{"compound": "Ni5SbTe2", "space_group": "I4/mmm", "method": "r2SCAN+rVV10", "Sb-site Vzz [×10²¹ V/m²]": -2.92, "asymmetry parameter of the electric field gradient at Sb": 0.00, "absolute value of eQV_zz/h at the antimony nucleus [MHz]": 38.3, "Sb NQR frequency ν_NQR (highest line) [MHz]": 11.5, "Te-site Vzz [×10²¹ V/m²]": -5.78, "asymmetry parameter of the electric field gradient at Te": 0.00}
{"compound": "La3PdGa3", "space_group": "C2/m", "method": "r2SCAN", "Pd-site Vzz [×10²¹ V/m²]": 14.8, "asymmetry parameter of the electric field gradient at Pd": 0.03, "absolute value of eQV_zz/h at the palladium nucleus [MHz]": 236, "Pd NQR frequency ν_NQR (highest line) [MHz]": 70.8}
{"compound": "Cl6KNpPb", "space_group": "P-31c", "method": "r2SCAN+U", "K-site Vzz [×10²¹ V/m²]": 0.28, "asymmetry parameter of the electric field gradient at K": 0.00, "absolute value of eQV_zz/h at the potassium nucleus [MHz]": 0.410, "K NQR frequency ν_NQR (highest line) [MHz]": 0.205, "Pb-site Vzz [×10²¹ V/m²]": 3.84, "asymmetry parameter of the electric field gradient at Pb": 0.00}
{"compound": "BaCoO5Te", "space_group": "C2/c", "method": "r2SCAN+U", "Ba-site Vzz [×10²¹ V/m²]": 21.7, "asymmetry parameter of the electric field gradient at Ba": 0.25, "absolute value of eQV_zz/h at the barium nucleus [MHz]": 124, "Ba NQR frequency ν_NQR (highest line) [MHz]": 62.6, "Co-site Vzz [×10²¹ V/m²]": 3.95, "asymmetry parameter of the electric field gradient at Co": 0.09}
{"compound": "Mg3Rh2Ga3", "space_group": "Cmcm", "method": "r2SCAN", "Rh-site Vzz [×10²¹ V/m²]": -3.37, "asymmetry parameter of the electric field gradient at Rh": 0.19}
{"compound": "Au2SeTe3", "space_group": "P-1", "method": "r2SCAN+rVV10", "Se-site Vzz [×10²¹ V/m²]": 22.7, "asymmetry parameter of the electric field gradient at Se": 0.51}
{"compound": "Ge2PdTi6", "space_group": "P-62m", "method": "r2SCAN", "Pd-site Vzz [×10²¹ V/m²]": 18.2, "asymmetry parameter of the electric field gradient at Pd": 0.06, "absolute value of eQV_zz/h at the palladium nucleus [MHz]": 291, "Pd NQR frequency ν_NQR (highest line) [MHz]": 87.3, "Ge-site Vzz [×10²¹ V/m²]": 8.72, "asymmetry parameter of the electric field gradient at Ge": 0.03}
{"compound": "C16H15CdClN2O2S", "space_group": "P-1", "method": "r2SCAN+rVV10", "Cd-site Vzz [×10²¹ V/m²]": -5.34, "asymmetry parameter of the electric field gradient at Cd": 0.94, "S-site Vzz [×10²¹ V/m²]": 21.1, "asymmetry parameter of the electric field gradient at S": 0.24, "absolute value of eQV_zz/h at the sulfur nucleus [MHz]": 35.3, "S NQR frequency ν_NQR (highest line) [MHz]": 17.8}